Mn (Pm-3n, cubic), (111) face, 6.6 Å thick film / SCAN+rVV10 (remark: doubtful) / DOS near E_F (about ±0.2 eV): 0.604 states/eV per atom / spin polarization around the Fermi energy: -4.47 % / largest atomic spin magnetic moment: 3.969 Bohr magnetons
Rh4NiIn5 (P4/mmm), (110) surface, 8.8 Å film / DFT (PBEsol) / DOS near E_F (about ±0.2 eV): 0.556 states/eV per atom
Zn3Au3Ca, film with its surfaces parallel to the (0001) planes, thickness: approx. 10 Å, indexing: ordered cell, substitution: La for outermost Ca / HSE03 (remark: doubtful) / DOS near E_F (about ±0.2 eV): 0.278 states/eV per atom
Cd2Pr, film with its surfaces parallel to the (10-10) planes, roughly 9 Å in thickness, outermost Cd sites occupied by In / MGGAC / DOS near E_F (about ±0.2 eV): 1.020 states/eV per atom / spin polarization around the Fermi energy: 5.67 % / largest atomic spin magnetic moment: 2.281 Bohr magnetons
VMo2CrN4 (P3m1), (11-20) surface, 5.5 Å film / DFT (PBEsol) / DOS near E_F (about ±0.2 eV): 0.714 states/eV per atom
VTiGe (I4/mmm, tetragonal), (001) face, 20.8 Å thick film / r2SCAN meta-GGA / DOS near E_F (about ±0.2 eV): 0.662 states/eV per atom
Mo3W6Nb2 (C2/m, monoclinic), (110) face, 8.8 Å thick film / DFT-LDA / DOS near E_F (about ±0.2 eV): 0.861 states/eV per atom
AlNi6Ti5 (Immm, orthorhombic), (001) face, 17.9 Å thick film / r2SCAN meta-GGA / DOS near E_F (about ±0.2 eV): 1.056 states/eV per atom
CuPt2Co (R-3m, rhombohedral), (10-10) face, 7.8 Å thick film / r2SCAN meta-GGA / DOS near E_F (about ±0.2 eV): 0.727 states/eV per atom / spin polarization around the Fermi energy: -49.82 % / largest atomic spin magnetic moment: 2.269 Bohr magnetons
CuPt5W4 (P4/mmm, tetragonal), (101) face, 10.8 Å thick film / HSE06 hybrid DFT / DOS near E_F (about ±0.2 eV): 0.493 states/eV per atom
VS (P-6m2, hexagonal), (11-20) face, 6.2 Å thick film / DFT-LDA / DOS near E_F (about ±0.2 eV): 0.743 states/eV per atom / spin polarization around the Fermi energy: 13.38 % / largest atomic spin magnetic moment: 1.726 Bohr magnetons
Ga3NiMg2 (Cmcm, orthorhombic), (010) face, 4.2 Å thick film / DFT (PBEsol) (remark: doubtful) / DOS near E_F (about ±0.2 eV): 0.561 states/eV per atom
Pd2La2Ge (P4/mbm, tetragonal) / r2SCAN+D3(BJ)-ATM / DOS near E_F (about ±0.2 eV): 0.569 states/eV per atom
LaZnAl (C2/m) / r2SCAN meta-GGA / DOS near E_F (about ±0.2 eV): 0.413 states/eV per atom
Pt2ZrSi2 (P4/nmm, tetragonal), (100) face, 7.8 Å thick film / optPBE-vdW / DOS near E_F (about ±0.2 eV): 0.475 states/eV per atom
Cu4Co, film with its surfaces parallel to the (0001) planes, parent-cubic {111} orientation, with a thickness of about 10 Å / r2SCAN meta-GGA / DOS near E_F (about ±0.2 eV): 0.397 states/eV per atom / spin polarization around the Fermi energy: -24.23 % / largest atomic spin magnetic moment: 1.906 Bohr magnetons
CuAl, film with its surfaces parallel to the (010) planes, approximately 8 Å thick, indexed in the unit cell of the ordered structure / optB86b-vdW (remark: doubtful) / DOS near E_F (about ±0.2 eV): 0.392 states/eV per atom
MoPAs (Cmc2_1, orthorhombic), (010) face, 5.7 Å thick film / DFT-LDA / DOS near E_F (about ±0.2 eV): 0.771 states/eV per atom
Sn5AuP4 (I4/mmm, tetragonal), (110) face, 11.1 Å thick film / HSE06 hybrid DFT / DOS near E_F (about ±0.2 eV): 0.333 states/eV per atom
Pb3Ba (R-3m, rhombohedral), (0001) face, 5.7 Å thick film / DFT (PBEsol) / DOS near E_F (about ±0.2 eV): 0.464 states/eV per atom
Ca2AgCu2 (C2/c), (010) surface, 8.4 Å film / r2SCAN+D3(BJ) / DOS near E_F (about ±0.2 eV): 0.502 states/eV per atom
NbTi (P4/mmm, tetragonal), (110) face, 7.2 Å thick film / HSE12 / DOS near E_F (about ±0.2 eV): 1.013 states/eV per atom
Sc2MoSi2 (P4/mbm) / MS1 / DOS near E_F (about ±0.2 eV): 0.523 states/eV per atom
Au5Co (P4/mmm, tetragonal), (110) face, 8.1 Å thick film / r2SCAN meta-GGA / DOS near E_F (about ±0.2 eV): 0.441 states/eV per atom / largest atomic spin magnetic moment: 2.216 Bohr magnetons
Ti5CN4 (I4/mmm), (110) surface, 8.4 Å film / HSE12s / DOS near E_F (about ±0.2 eV): 0.305 states/eV per atom
TiMo6 (Fmmm), (100) surface, 7.8 Å film / HSE06 hybrid DFT / DOS near E_F (about ±0.2 eV): 0.714 states/eV per atom
In2Pd4La, film with its surfaces parallel to the (101) planes, thickness: approx. 9 Å, indexing: ordered cell, substitution: Sn for outermost In / r2SCAN meta-GGA / DOS near E_F (about ±0.2 eV): 0.414 states/eV per atom
RhNbTaTi (F-43m, cubic), (110) face, 6.7 Å thick film / DFT (PBEsol) (remark: doubtful) / DOS near E_F (about ±0.2 eV): 1.191 states/eV per atom
Ca8Sr4Ba (C2/m, monoclinic), (100) face, 18.9 Å thick film / r2SCAN meta-GGA / DOS near E_F (about ±0.2 eV): 1.315 states/eV per atom
DyPd2In (Fm-3m) / PBEsol+SOC / DOS near E_F (about ±0.2 eV): 2.037 states/eV per atom / largest atomic spin magnetic moment: 4.601 Bohr magnetons / magnitude of the largest atomic orbital magnetic moment: 3.098 Bohr magnetons
Ni2YbP2 (I4/mmm, tetragonal) / HISS / DOS near E_F (about ±0.2 eV): 0.278 states/eV per atom
ZnMoNbTi (P4mm, tetragonal), (110) face, 6.9 Å thick film / BEEF-vdW / DOS near E_F (about ±0.2 eV): 0.979 states/eV per atom